- low-cristobalite SiO2(101) (single-silanol coverage: 4.9 nm⁻²), band of the Mo-C stretch of CH2 bonded to C and Mo (one mode per cell) at the reacting site after the step O-MoCl4* + BEt3 → O-MoEtCl3* + BEt2Cl (earlier: MoCl5 binds at O-H and loses Cl as HCl), computational cell 1.6 nm² in area: DFT-PBEsol (remark: such values missed their lab check in r2SCAN+rVV10; the product may have lower forms) vibrational frequency in the harmonic approximation 511 cm^-1